First-principles data

- AgZn2GaSe4 [I-42m]: r2SCAN+rVV10 magnetic moment per atom 0.00 μB/atom
- AlC2Ti4 [Cmcm]: r2SCAN magnetic moment per atom 0.00 μB/atom